## rhombohedral ZrAg2TeO6 (R-3)
r2SCAN results
electron occupation of the 4d subshell per silver atom: 9.9
occupied Ag 4d band center relative to the valence band maximum: -1.21 eV
electron occupation of the 4d subshell per zirconium atom: 1.8
occupied Zr 4d band center relative to the valence band maximum: -4.29 eV
electron occupation of the 5s subshell per tellurium atom: 0.6
occupied Te 5s band center relative to the valence band maximum: -10.22 eV

## orthorhombic Au5Ag (Cmmm)
r2SCAN results
enthalpy of formation: -0.04 eV per atom

## orthorhombic C9H8OS (P212121)
r2SCAN+rVV10 results
electron occupation of the 2p subshell per carbon atom: 2.9
occupied C 2p band center relative to the valence band maximum: -4.54 eV
electron occupation of the 1s subshell per hydrogen atom: 0.7
occupied H 1s band center relative to the valence band maximum: -6.00 eV
electron occupation of the 2p subshell per oxygen atom: 4.8
occupied O 2p band center relative to the valence band maximum: -2.73 eV

## tetragonal HgMgSi2As4 (I-4)
r2SCAN results
second-order elastic constant C16: -1.8 GPa

## orthorhombic GdC6N9 (Cmcm)
r2SCAN results
second-order elastic constant C44: 6.5 GPa
second-order elastic constant C55: 20.5 GPa
second-order elastic constant C66: 16.7 GPa

## monoclinic Co4La8Ca (C2/m)
r2SCAN results
electron occupation of the 5d subshell per lanthanum atom: 2.3
mean energy of the filled lanthanum 5d states measured from the Fermi level: -1.57 eV
electron occupation of the 4f subshell per lanthanum atom: 0.2
mean energy of the filled lanthanum 4f states measured from the Fermi level: -1.43 eV
electron occupation of the 3d subshell per cobalt atom: 8.0
mean energy of the filled cobalt 3d states measured from the Fermi level: -1.67 eV

## trigonal NpIn2Ba3O9 (P-3m1)
r2SCAN+U results
magnetic moment: 0.00 Bohr magnetons per atom

## Li2MgCrF6 (P1)
r2SCAN+U results
enthalpy of formation: -3.20 eV per atom

## tetragonal In4Mg2Ca (I4/mmm)
r2SCAN results
real part of the relative permittivity at 633 nm: -14
ε_2 at 633 nm: 26

## Cu2FeTi3(PO4)6 (P1)
r2SCAN+U results
electron occupation of the 3p subshell per phosphorus atom: 1.0
mean energy of the filled phosphorus 3p states measured from the Fermi level: -6.90 eV
electron occupation of the 2p subshell per oxygen atom: 5.0
mean energy of the filled oxygen 2p states measured from the Fermi level: -4.67 eV

## monoclinic Bi2Sc4SbSe (P2/m)
r2SCAN+rVV10 results
enthalpy of formation: -1.15 eV per atom

## rhombohedral ThMn3Ba4O12 (R-3m)
r2SCAN+U results
nearest-neighbour Mn–O distance: 1.86 Å
nearest-neighbour Th–O distance: 2.26 Å
nearest-neighbour Ba–O distance: 2.77 Å

## monoclinic PtNiCo (P21/m)
r2SCAN results
unsigned on-site spin magnetic moment (Co, w/ SOC): 2.08 Bohr magnetons
unsigned on-site spin magnetic moment (Ni, w/ SOC): 0.91 Bohr magnetons
unsigned on-site spin magnetic moment (Pt, w/ SOC): 0.35 Bohr magnetons
net μ_spin (SOC): 3.10 μB per formula unit

## monoclinic RaSn2O4H2 (P21/m)
r2SCAN+rVV10 shifted to the HSE06 gap results
absorption threshold for vertical transitions at α = 1 μm⁻¹: 3.14 eV
calculated E_onset − E_g: 0.40 eV
absorption threshold for vertical transitions at α = 10 μm⁻¹: 3.59 eV
589 nm absorption coefficient due to k-conserving transitions: 0.00 per μm
ideal solar cell efficiency for a 0.5 μm thick absorber with direct absorption only: 2.8 %

## orthorhombic Au9Mg3Y2 (C222)
r2SCAN results
Im ε_inter at ħω = 3 eV: 10
Im ε_inter at ħω = 5 eV: 5.6

## cubic Re3Ba4NaO12 (Im-3m)
r2SCAN shifted to the HSE06 gap results
589 nm absorption coefficient due to k-conserving transitions: 110 per μm
ideal solar cell efficiency for a 0.5 μm thick absorber with direct absorption only: 28.1 %

## DyZn3P3 (P63/mmc)
r2SCAN results
conduction-band effective mass: 0.50 mₑ

## monoclinic SrP2TeO8 (P21/c)
r2SCAN + spin-orbit coupling results
valence-band spin-splitting energy: 0.00 meV
linear-in-k valence-band spin-splitting parameter: 0.00 eV Å
conduction-band spin splitting Δ_c: 0.00 meV
SOC-induced spin-splitting parameter α (conduction band): 0.00 eV Å

## tetragonal NbCu2YSr2O8 (P4/mmm)
HSE06 results
calculated band gap E_g: 2.23 eV

## NiPd(BO3)2 (R-3)
r2SCAN+U results
second-order elastic constant C15: 10.8 GPa

## tetragonal PtNiFe2 (I4/mmm)
r2SCAN results
saturation magnetization: 1.64 T
spin polarization at the Fermi level: -54 %
lab value: Fe0.5Pt0.25Ni0.25 (alloy, L1_0, P4/mmm): saturation magnetisation 1.659 T (film)

## trigonal ZnMn8Zr3 (P3m1)
r2SCAN results
mean Bader atomic volume of zirconium: 15.8 Å^3
mean Bader atomic volume of manganese: 15.9 Å^3
mean Bader atomic volume of zinc: 16.9 Å^3

## Mg2ZnAs2 (P3m1)
r2SCAN results
Pugh's ratio B/G: 2.09
longitudinal speed of sound: 4.86 km s⁻¹
transverse wave speed c_T: 2.62 km s⁻¹
Debye velocity: 2.93 km s⁻¹
Debye temperature θ_D: 321 K
amorphous limit of the lattice thermal conductivity: 0.76 W/(m K)

## monoclinic Sn2Ti6ON (C2/m)
r2SCAN results
density of states at the Fermi energy including spin-orbit interaction: 0.66 per eV per atom